{"compound": "amorphous SiO2 surface with an OH density of 4.1 nm⁻²", "system": "etch step (*O)2SiF(OH) + HCl(g) → (*O)2SiClF + H2O(g) (HCl replacing OH), initial Si site coordination: 1 F at 1.59 Å + 3 O at 1.59/1.61/1.63 Å, A_cell = 1.45 nm²", "method": "ωB97M-V//r²SCAN+rVV10", "remark": "not checked against measurements; one patch of a glass that a learned potential made; one site of one small amorphous model; the reference surface relaxed to a lower form; the surface is metastable, as it has a lower form", "adsorption energy E_ads prior to reaction, with negative values for exothermic adsorption [eV]": -0.41}
{"compound": "clean alpha-Al2O3 (0001)", "system": "ordered monolayer of the thiol C18H38S (R-SH → RS* + H*, R = octadecyl, H* on a surface anion), areal density 5.11 nm⁻², 1-molecule supercell", "method": "rev-vdW-DF2", "remark": "this kind of calculation missed its lab check; such changes were mostly too negative", "surface-dipole contribution to the work function change on coating (vacuum-level step, no band bending) [eV]": 0.65}
{"compound": "a-InGaZnO (In:Ga:Zn = 1:2:1)", "system": "O atom (bonded to 2 Ga and 1 Zn at 1.82 to 2.00 Å), quenched structure 6, no defects", "method": "LAK on r²SCAN geometries", "remark": "such values missed their lab check; a learned potential made the glass", "¹⁷O QCC (C_Q) [MHz]": 4.50}
{"compound": "adsorbed SiH3N(CH3)2 on the silicon-terminated (111) surface of C54-phase TiSi2 already bearing 17.6 titanium adatoms per square nanometer", "system": "slab cell with a surface area of 1.36 nm²", "method": "r²SCAN+rVV10//rev-vdW-DF2", "remark": "the same calculation in rev-vdW-DF2 missed its lab check on clean surfaces; the program warned about an electronic state; an adsorbed state may be short-lived; it may split as it lands", "binding energy to the surface (negative if bound) [eV]": -2.81}
{"compound": "second transition state in the aqueous oxidation of the Si-Si bond of Si(OH)3-SiH2BH3⁻ (a cluster model of boron-doped silicon) by HO2⁻", "system": "3 further explicit waters, etchant at 1 mol/L, multistep oxidation; at this point: Si-O forms, Si-Si breaks, O-O breaks and H transfer", "method": "B3LYP-D4/C-PCM", "remark": "continuum solvation is poor at so high a charge", "Si–Si distance to the leaving group [Å]": 2.447, "magnitude of the imaginary wavenumber [cm-1]": 474}
{"compound": "gaseous TiCl3(OtBu)", "system": "name: (tert-butoxo)trichlorotitanium", "method": "G0W0@ωB97X-D3(BJ)//ωB97X-D3(BJ)", "remark": "not checked against measurements", "IE of occupied level 13, numbered from the top with degenerate levels merged [eV]": 16.8, "IE of occupied level 14, numbered from the top with degenerate levels merged [eV]": 19.3, "IE of occupied level 15, numbered from the top with degenerate levels merged [eV]": 23.2, "IE of occupied level 16, numbered from the top with degenerate levels merged [eV]": 24.2, "IE of occupied level 17, numbered from the top with degenerate levels merged [eV]": 24.9, "IE of occupied level 18, numbered from the top with degenerate levels merged [eV]": 25.4}
{"compound": "product complex of the gas-phase abstraction Ir(Me-amd)(CO)2 + O → Ir(CH3NC(CH3)NCH2)(CO)2 + OH", "system": "triplet; Me-amd: N,N'-dimethylacetamidinate", "method": "PW6B95-D3(BJ)//ωB97X-D3(BJ)", "remark": "not checked against measurements", "enthalpy relative to the separated reactants at 298 K [kJ mol⁻¹]": -179.7}
{"compound": "the aqueous cleavage of the Al-O bond of AlF2(H2O)-OAl(OH)2(H2O) (a cluster model of Al2O3) by HF", "system": "3 further explicit waters, etchant at 1 mol/L, a path on which the metal first binds the new group", "method": "LC-ωPBE-D3(BJ)/SMD//B3LYP-D4", "remark": "this method missed its lab check; the metal has fewer neighbors than in many solids, so may react far more easily than its film; the metal may hold too few waters; ωB97M-V's barriers on metals are below measured ones; forms with a further bridge, which can be much lower, were left out", "Gibbs energy of activation at 25 °C taken as the largest increase from the reactants or any preceding minimum [kJ mol⁻¹]": 38.0, "log10(k_Eyring/s⁻¹) per bond at 25 °C with 1 mol/L etchant": 6.1}
{"compound": "SiHN(C(CH3)(NCH(CH3)2))(CH(CH3)2)* → SiN(C(CH3)(NCH(CH3)2))(CH(CH3)2)* + H* on Ni/Si-terminated NiSi(010) (axes b < a < c)", "method": "r²SCAN+rVV10//rev-vdW-DF2", "remark": "the same calculation in rev-vdW-DF2 missed its lab check", "activation barrier relative to the adsorbed reactant [eV]": 0.59}
{"compound": "bare Ir(111)", "system": "Si atom (bonded to 4 Br, and to Ir of the surface) of intact adsorbed SiBr4, coverage 0.98 per nm²", "method": "RPBE ΔSCF on r²SCAN+rVV10 geometries", "remark": "not checked against measurements; at best metastable, as a reacted form is lower", "work-function-corrected Si 2p3/2 binding energy shift vs. Si with 4 bonded Br neighbours in SiBr4 vapour (Φ of the adsorbate-free surface added) [eV]": -2.92}
{"compound": "MoSi2", "space_group": "I4/mmm", "system": "F migration by the interstitial mechanism, in the fastest direction, within the (001) plane, under 1 bar each of HF and H2, as if the solution stayed dilute and no compound formed", "method": "r²SCAN+rVV10 + harmonic transition-state theory on rescaled r²SCAN geometries and vibrations", "remark": "not checked against measurements", "log₁₀[Φ/(atoms m⁻¹ s⁻¹)] at 100 °C": -58.1, "log₁₀[Φ/(atoms m⁻¹ s⁻¹)] at 400 °C": -24.2, "log₁₀[Φ/(atoms m⁻¹ s⁻¹)] at 800 °C": -8.4}
{"compound": "(110) face of AlAs, otherwise bare", "system": "reaction H* + H* → H2(g) (recombinative desorption) at two top atoms that face each other across a trough (Al-H and As-H), A_cell = 1.36 nm²", "method": "rev-vdW-DF2//r²SCAN+rVV10", "remark": "not checked against measurements", "reaction energy to the separated products [eV]": -0.22, "ΔE to the adsorbed products (before desorption) [eV]": -0.29, "energy of desorption of the volatile reaction product [eV]": 0.07}
{"compound": "perovskite KNbO3", "system": "(111) film at 0% biaxial strain, space group Cm", "method": "GGA-PBEsol", "remark": "not checked against measurements; functionals give different space groups", "lowest optical phonon frequency ω(Γ) for the 20-atom cell with no LO-TO correction [cm-1]": 107, "highest optical phonon frequency at q = 0 (20-atom cell, no non-analytical correction) [cm-1]": 888}
{"compound": "P substituting for Ru at the Σ9 (221)[1-10] symmetric tilt grain boundary in CsCl-type RuAl", "system": "one impurity atom per 0.80 nm²", "method": "r²SCAN", "remark": "not checked against measurements", "impurity segregation energy at the most favourable site with respect to a substitutional lattice site in bulk RuAl (negative = exothermic) [eV]": -1.88}
{"compound": "monoclinic zirconia", "system": "(N_O + N_O) complex, charge +1, spin 1/2, on the O site with 3 Zr at a mean 2.09 Å and the O site with 3 Zr at a mean 2.09 Å, about C1 symmetry, nucleus: Zr with 6 O at 2.04 to 2.30 Å and 1 N at 2.22 Å, 3.07 Å from the atom with the most spin", "method": "PBEsol on HSE06 geometries", "quadrupole interaction constant eQV_zz/h for zirconium-91 [MHz]": -25.2, "net spin within the atom's Voronoi cell [electrons]": 0.047}
{"compound": "ZnMgO2", "space_group": "Pmc2_1", "system": "point defect Bi_Zn, alloy with ordered site occupancies", "method": "DD-RSH-CAM", "remark": "a further charge may be stable", "highest stable defect charge state [e]": 3, "lowest stable charge state q [e]": 0.00}